Calculated properties

Within r²SCAN, an O atom (bonded to 2 Ga and 1 Zn; 3.08 Å from the defect) at interstitial H (charge -1; as H on metal; nearest metals Zn at 1.7 Å, Zn at 1.7 Å, Zn at 3.2 Å, Ga at 3.3 Å and Ga at 3.3 Å) in amorphous ternary oxide containing gallium and zinc in a mole ratio of 1 to 1 (remark: not checked against measurements; a learned potential made the glass; usually not the lowest form at this charge; without the cell's charged background, about 0.2 eV higher per unit of positive charge; with the core hole its sign may differ) is found to have an O 1s XPS binding energy shift (initial-state approximation) referenced to the mean of all O sites in the defect-free film of -0.37 eV and an initial-state oxygen 1s core-electron binding energy minus that of the same atom without the defect of 0.16 eV.

An O atom (bonded to 2 In and 2 Zn; 3.08 Å from the defect) at an O vacancy holding one H (charge +1; as H on metal; the missing O was bonded to 2 In and 2 Zn; nearest metals In at 1.8 Å, In at 2.1 Å, Zn at 2.4 Å, Zn at 2.7 Å and Zn at 2.9 Å) in amorphous In-Ga-Zn-O (In:Ga:Zn = 5:1:6) was studied in r²SCAN (remark: not checked against measurements; a learned potential made the glass; includes a lasting rearrangement of the glass; without the cell's charged background, about 0.2 eV higher per unit of positive charge; with the core hole its sign may differ), where its O 1s XPS binding energy shift (initial-state approximation) referenced to the mean of all O sites in the defect-free film equals 0.07 eV and its initial-state oxygen 1s core-electron binding energy minus that of the same atom without the defect equals 0.04 eV.

Within r²SCAN, an O atom (bonded to 2 In and 1 Ga; 2.66 Å from the defect) at interstitial H (charge +1; as a hydroxyl; nearest metals Ga at 2.2 Å, In at 2.6 Å, In at 2.6 Å, In at 2.7 Å and In at 2.7 Å) in amorphous ternary oxide containing indium and gallium in a mole ratio of 3 to 1 (remark: not checked against measurements; a learned potential made the glass; without the cell's charged background, about 0.2 eV higher per unit of positive charge; with the core hole its sign may differ) is found to have an O 1s XPS binding energy shift (initial-state approximation) referenced to the mean of all O sites in the defect-free film of -0.38 eV and an initial-state oxygen 1s core-electron binding energy minus that of the same atom without the defect of 0.14 eV.

Within r²SCAN, an O atom (bonded to 2 In and 1 Ga; 2.53 Å from the defect) at interstitial H (charge -1; as H on metal; nearest metals Ga at 1.7 Å, Ga at 1.8 Å, Ga at 2.6 Å, Zn at 2.7 Å and In at 3.1 Å) in amorphous In-Ga-Zn-O (In:Ga:Zn = 1:4:1) (remark: not checked against measurements; a learned potential made the glass; usually not the lowest form at this charge; without the cell's charged background, about 0.2 eV higher per unit of positive charge; with the core hole its sign may differ) is found to have an O 1s XPS binding energy shift (initial-state approximation) referenced to the mean of all O sites in the defect-free film of -0.20 eV and an initial-state oxygen 1s core-electron binding energy minus that of the same atom without the defect of -0.08 eV.

An O atom (neighbours Ga at 1.80 Å (which has 4 O), Ga at 1.89 Å (4 O), Zn at 2.14 Å (5 O)) in amorphous In-Ga-Zn-O (In:Ga:Zn = 2:3:1) (undefected host, quenched structure no. 7) was studied in r²SCAN (remark: not checked against measurements; a learned potential made the glass), where its O 1s XPS binding energy shift (initial-state approximation) referenced to the mean of all O sites in the defect-free film equals -0.56 eV.

An O atom (bonded to 1 In and 2 Zn; 3.39 Å from the defect) at an O vacancy (charge 0; the missing O was bonded to 1 In and 2 Zn; nearest metals Zn at 1.6 Å, Zn at 1.6 Å, In at 2.1 Å, Zn at 2.8 Å and In at 3.0 Å) in amorphous In-Ga-Zn-O (In:Ga:Zn = 1:1:2) was studied in r²SCAN (remark: not checked against measurements; a learned potential made the glass; with the core hole its sign may differ), where its O 1s XPS binding energy shift (initial-state approximation) referenced to the mean of all O sites in the defect-free film equals -0.47 eV and its initial-state oxygen 1s core-electron binding energy minus that of the same atom without the defect equals 0.02 eV.

An O atom (bonded to 2 In, 1 Ga and 1 Zn; 3.18 Å from the defect) at interstitial H (charge -1; as a hydroxyl; nearest metals In at 2.6 Å, In at 2.6 Å, In at 2.7 Å, Ga at 3.1 Å and In at 3.1 Å) in amorphous In-Ga-Zn-O (In:Ga:Zn = 4:1:1) was studied in r²SCAN (remark: not checked against measurements; a learned potential made the glass; metals trap two of the electrons, and in HSE06 such forms are almost never as stable as charge +1; includes a lasting rearrangement of the glass; without the cell's charged background, about 0.2 eV higher per unit of positive charge; with the core hole its sign may differ), where its O 1s XPS binding energy shift (initial-state approximation) referenced to the mean of all O sites in the defect-free film equals 0.12 eV and its initial-state oxygen 1s core-electron binding energy minus that of the same atom without the defect equals 0.20 eV.

An O atom (bonded to 1 In and 3 Zn; 3.54 Å from the defect) at an O vacancy with one H 2.1 Å away (charge -1; as H on metal; the missing O was bonded to 2 In and 2 Zn; the metals nearest to the vacant site are Zn at 1.7 Å, In at 2.0 Å, Zn at 2.3 Å, In at 2.6 Å and Zn at 2.6 Å) in amorphous ternary oxide containing indium and zinc in a mole ratio of 1 to 3 was studied in r²SCAN (remark: not checked against measurements; a learned potential made the glass; it may ionize in a larger cell; metals trap two of the electrons, and in HSE06 such forms are almost never as stable as charge +1; without the cell's charged background, about 0.2 eV higher per unit of positive charge; with the core hole its sign may differ), where its O 1s XPS binding energy shift (initial-state approximation) referenced to the mean of all O sites in the defect-free film equals -0.06 eV and its initial-state oxygen 1s core-electron binding energy minus that of the same atom without the defect equals -0.18 eV.

Within r²SCAN, an O atom (bonded to 2 In and 1 Zn; 2.89 Å from the defect) at an O vacancy holding two H (charge +2; as one H on metal and a hydroxyl; the missing O was bonded to 4 In; nearest metals In at 1.9 Å, In at 2.4 Å, In at 2.5 Å, In at 2.9 Å and Zn at 3.5 Å) in amorphous In-Zn oxide (In:Zn = 2:1) (remark: not checked against measurements; a learned potential made the glass; without the cell's charged background, about 0.2 eV higher per unit of positive charge; with the core hole its sign may differ) is found to have an O 1s XPS binding energy shift (initial-state approximation) referenced to the mean of all O sites in the defect-free film of 0.21 eV and an initial-state oxygen 1s core-electron binding energy minus that of the same atom without the defect of 0.18 eV.

An O atom (bonded to 3 Ga; 2.99 Å from the defect) at an O vacancy with one H 4.3 Å away (charge +1; as H on metal; the missing O was bonded to 1 In and 2 Ga; the metals nearest to the vacant site are Ga at 1.9 Å, In at 2.0 Å, Ga at 2.3 Å, In at 2.9 Å and Ga at 3.5 Å) in amorphous ternary oxide containing indium and gallium in a mole ratio of 1 to 2 was studied in r²SCAN (remark: not checked against measurements; a learned potential made the glass; without the cell's charged background, about 0.2 eV higher per unit of positive charge; with the core hole its sign may differ), where its O 1s XPS binding energy shift (initial-state approximation) referenced to the mean of all O sites in the defect-free film equals 0.04 eV and its initial-state oxygen 1s core-electron binding energy minus that of the same atom without the defect equals -0.01 eV.

An O atom (neighbours In at 2.10 Å (which has 5 O), Zn at 2.10 Å (4 O), In at 2.11 Å (6 O), In at 2.40 Å (6 O); 3.01 Å from the defect) at an O vacancy holding one H (charge +1; as H on metal; the missing O was bonded to 4 In; nearest metals In at 2.0 Å, In at 2.4 Å, In at 2.5 Å, In at 2.7 Å and Zn at 3.1 Å) in amorphous In-Zn oxide (In:Zn = 5:1) was studied in r²SCAN (remark: not checked against measurements; a learned potential made the glass; without the cell's charged background, about 0.2 eV higher per unit of positive charge; with the core hole its sign may differ), where its O 1s XPS binding energy shift (initial-state approximation) referenced to the mean of all O sites in the defect-free film equals 0.30 eV and its initial-state oxygen 1s core-electron binding energy minus that of the same atom without the defect equals 0.45 eV.

Within r²SCAN, an O atom (bonded to 1 Ga and 2 Zn; 3.56 Å from the defect) at interstitial H (charge -1; as a hydroxyl; nearest metals Zn at 2.4 Å, Zn at 2.4 Å, Zn at 2.4 Å, Ga at 2.6 Å and In at 2.7 Å) in amorphous In-Ga-Zn oxide (In:Ga:Zn = 1:3:2) (remark: not checked against measurements; a learned potential made the glass; metals trap two of the electrons, and in HSE06 such forms are almost never as stable as charge +1; includes a lasting rearrangement of the glass; without the cell's charged background, about 0.2 eV higher per unit of positive charge; with the core hole its sign may differ) is found to have an O 1s XPS binding energy shift (initial-state approximation) referenced to the mean of all O sites in the defect-free film of -0.44 eV and an initial-state oxygen 1s core-electron binding energy minus that of the same atom without the defect of -0.16 eV.

Within r²SCAN, an O atom (bonded to 2 Ga and 1 Zn; 2.87 Å from the defect) at an O vacancy holding two H (charge 0; as two H on metals; the missing O was bonded to 1 Ga and 3 Zn; nearest metals Zn at 2.0 Å, Ga at 2.2 Å, Zn at 2.3 Å, Zn at 2.3 Å and Ga at 3.3 Å) in amorphous ternary oxide containing gallium and zinc in a mole ratio of 1 to 2 (remark: not checked against measurements; a learned potential made the glass; with the core hole its sign may differ) is found to have an O 1s XPS binding energy shift (initial-state approximation) referenced to the mean of all O sites in the defect-free film of -0.05 eV and an initial-state oxygen 1s core-electron binding energy minus that of the same atom without the defect of -0.15 eV.

An O atom (bonded to 1 In and 3 Zn; 3.14 Å from the defect) at an O vacancy with one H 3.6 Å away (charge -1; as H on metal; the missing O was bonded to 1 In and 3 Zn; the metals nearest to the vacant site are In at 2.0 Å, Zn at 2.1 Å, In at 2.4 Å, In at 2.6 Å and Zn at 3.1 Å) in amorphous ternary oxide containing indium and zinc in a mole ratio of 1 to 1 was studied in r²SCAN (remark: not checked against measurements; a learned potential made the glass; it may ionize in a larger cell; metals trap two of the electrons, and in HSE06 such forms are almost never as stable as charge +1; without the cell's charged background, about 0.2 eV higher per unit of positive charge; with the core hole its sign may differ), where its O 1s XPS binding energy shift (initial-state approximation) referenced to the mean of all O sites in the defect-free film equals -0.30 eV and its initial-state oxygen 1s core-electron binding energy minus that of the same atom without the defect equals 0.00 eV.

Within r²SCAN, an O atom (bonded to 4 Zn; 3.19 Å from the defect) at interstitial H (charge +1; as a hydroxyl; nearest metals Zn at 2.3 Å, Zn at 2.4 Å, Zn at 2.8 Å, Zn at 2.8 Å and Zn at 2.8 Å) in amorphous In-Zn oxide (In:Zn = 1:5) (remark: not checked against measurements; a learned potential made the glass; without the cell's charged background, about 0.2 eV higher per unit of positive charge; with the core hole its sign may differ) is found to have an O 1s XPS binding energy shift (initial-state approximation) referenced to the mean of all O sites in the defect-free film of -0.13 eV and an initial-state oxygen 1s core-electron binding energy minus that of the same atom without the defect of 0.02 eV.

Within r²SCAN, an O atom (bonded to 3 Ga; 2.96 Å from the defect) at an O vacancy (charge +2; the missing O was bonded to 3 Ga and 1 Zn; nearest metals Ga at 1.9 Å, Ga at 2.3 Å, Zn at 2.5 Å, Ga at 2.8 Å and Ga at 3.0 Å) in amorphous ternary oxide containing gallium and zinc in a mole ratio of 5 to 1 (remark: not checked against measurements; a learned potential made the glass; includes a lasting rearrangement of the glass; without the cell's charged background, about 0.2 eV higher per unit of positive charge; with the core hole its sign may differ) is found to have an O 1s XPS binding energy shift (initial-state approximation) referenced to the mean of all O sites in the defect-free film of 0.65 eV and an initial-state oxygen 1s core-electron binding energy minus that of the same atom without the defect of 0.18 eV.

An O atom (bonded to 3 Ga; 3.37 Å from the defect) at an O vacancy (charge 0; the missing O was bonded to 3 Ga; nearest metals Ga at 1.5 Å, Ga at 2.0 Å, Ga at 2.1 Å, In at 3.5 Å and Ga at 3.7 Å) in amorphous ternary oxide containing indium and gallium in a mole ratio of 1 to 5 was studied in r²SCAN (remark: not checked against measurements; a learned potential made the glass; with the core hole its sign may differ), where its O 1s XPS binding energy shift (initial-state approximation) referenced to the mean of all O sites in the defect-free film equals -0.24 eV and its initial-state oxygen 1s core-electron binding energy minus that of the same atom without the defect equals -0.39 eV.

Within r²SCAN, an O atom (bonded to 2 Ga and 1 Zn; 2.57 Å from the defect) at an O vacancy holding one H (charge +1; as H on metal; the missing O was bonded to 1 Ga and 3 Zn; nearest metals Zn at 1.7 Å, Zn at 2.1 Å, Ga at 2.7 Å, Zn at 2.7 Å and Ga at 3.5 Å) in amorphous In-Ga-Zn-O (In:Ga:Zn = 1:3:6) (remark: not checked against measurements; a learned potential made the glass; without the cell's charged background, about 0.2 eV higher per unit of positive charge; with the core hole its sign may differ) is found to have an O 1s XPS binding energy shift (initial-state approximation) referenced to the mean of all O sites in the defect-free film of 0.18 eV and an initial-state oxygen 1s core-electron binding energy minus that of the same atom without the defect of -0.12 eV.

An O atom (bonded to 3 Ga and 1 Zn; to 2 Ga and 2 Zn without the defect; 2.42 Å from the defect) at an O vacancy holding one H (charge +1; as H on metal; the missing O was bonded to 3 Ga; nearest metals Ga at 1.8 Å, Ga at 1.9 Å, Ga at 2.8 Å, Ga at 3.5 Å and Ga at 3.7 Å) in amorphous ternary oxide containing gallium and zinc in a mole ratio of 2 to 1 was studied in r²SCAN (remark: not checked against measurements; a learned potential made the glass; includes a lasting rearrangement of the glass; without the cell's charged background, about 0.2 eV higher per unit of positive charge; with the core hole its sign may differ), where its O 1s XPS binding energy shift (initial-state approximation) referenced to the mean of all O sites in the defect-free film equals 0.10 eV and its initial-state oxygen 1s core-electron binding energy minus that of the same atom without the defect equals 0.15 eV.

Within r²SCAN, an O atom (bonded to 4 In; 3.37 Å from the defect) at an O vacancy holding one H (charge +1; as H on metal; the missing O was bonded to 3 In and 1 Ga; nearest metals In at 2.2 Å, In at 2.2 Å, In at 2.2 Å, Ga at 2.3 Å and Ga at 4.0 Å) in amorphous In-Ga oxide (In:Ga = 2:1) (remark: not checked against measurements; a learned potential made the glass; without the cell's charged background, about 0.2 eV higher per unit of positive charge; with the core hole its sign may differ) is found to have an O 1s XPS binding energy shift (initial-state approximation) referenced to the mean of all O sites in the defect-free film of -0.01 eV and an initial-state oxygen 1s core-electron binding energy minus that of the same atom without the defect of 0.10 eV.

An O atom (bonded to 3 In and 1 Ga; 3.77 Å from the defect) at interstitial H (charge +1; as a hydroxyl; nearest metals Zn at 2.5 Å, In at 2.7 Å, In at 2.8 Å, In at 2.8 Å and In at 3.4 Å) in amorphous In-Ga-Zn-O (In:Ga:Zn = 10:1:1) was studied in r²SCAN (remark: not checked against measurements; a learned potential made the glass; without the cell's charged background, about 0.2 eV higher per unit of positive charge; with the core hole its sign may differ), where its O 1s XPS binding energy shift (initial-state approximation) referenced to the mean of all O sites in the defect-free film equals 0.11 eV and its initial-state oxygen 1s core-electron binding energy minus that of the same atom without the defect equals 0.06 eV.

An O atom (bonded to 3 In and 1 Zn; 2.58 Å from the defect) at an O vacancy holding one H (charge +1; as H on metal; the missing O was bonded to 4 In; nearest metals In at 2.1 Å, In at 2.2 Å, In at 2.6 Å, In at 2.6 Å and In at 3.7 Å) in amorphous In-Ga-Zn-O (In:Ga:Zn = 3:1:1) was studied in r²SCAN (remark: not checked against measurements; a learned potential made the glass; without the cell's charged background, about 0.2 eV higher per unit of positive charge; with the core hole its sign may differ), where its O 1s XPS binding energy shift (initial-state approximation) referenced to the mean of all O sites in the defect-free film equals 0.30 eV and its initial-state oxygen 1s core-electron binding energy minus that of the same atom without the defect equals 0.37 eV.

Within r²SCAN, an O atom (bonded to 2 In and 2 Ga; 2.65 Å from the defect) at an O vacancy (charge 0; the missing O was bonded to 3 In and 1 Ga; nearest metals Ga at 1.5 Å, In at 2.0 Å, In at 2.4 Å, In at 2.5 Å and Ga at 3.5 Å) in amorphous ternary oxide containing indium and gallium in a mole ratio of 1 to 1 (remark: not checked against measurements; a learned potential made the glass; with the core hole its sign may differ) is found to have an O 1s XPS binding energy shift (initial-state approximation) referenced to the mean of all O sites in the defect-free film of -0.07 eV and an initial-state oxygen 1s core-electron binding energy minus that of the same atom without the defect of -0.18 eV.

Within r²SCAN, an O atom (bonded to 2 In and 1 Ga; 3.48 Å from the defect) at an O vacancy (charge 0; the missing O was bonded to 2 In and 1 Zn; nearest metals In at 1.9 Å, Zn at 2.3 Å, Zn at 2.6 Å, In at 2.7 Å and Zn at 3.2 Å) in amorphous In-Ga-Zn-O (In:Ga:Zn = 2:1:2) (remark: not checked against measurements; a learned potential made the glass; it may ionize in a larger cell; with the core hole its sign may differ) is found to have an O 1s XPS binding energy shift (initial-state approximation) referenced to the mean of all O sites in the defect-free film of 0.34 eV and an initial-state oxygen 1s core-electron binding energy minus that of the same atom without the defect of -0.07 eV.